Calculated properties

When Re3Fe3Ni2 (Amm2) is calculated with PBEsol, the density of states within about 0.2 eV of the Fermi energy is 0.904 states/eV per atom, the electron spin polarization in an energy window around E_F is 35.27 % and the maximum local spin moment is 1.599 Bohr magnetons.
When HfGa (P-6m2) is calculated with revPBE, the density of states within about 0.2 eV of the Fermi energy is 1.076 states/eV per atom and the ⟨v_F⟩ is 3.802 10⁵ m/s.
When Ti2NbMoN4 (P3m1) (uniaxial strain ε = +1% along [1-100]) is calculated with PW91, the density of states within about 0.2 eV of the Fermi energy is 0.655 states/eV per atom.
When Fe3Pt2Ni5 (C2/m) (+3% (001) biaxial strain) is calculated with LDA, the density of states within about 0.2 eV of the Fermi energy is 1.229 states/eV per atom, the electron spin polarization in an energy window around E_F is -67.58 % and the maximum local spin moment is 2.861 Bohr magnetons.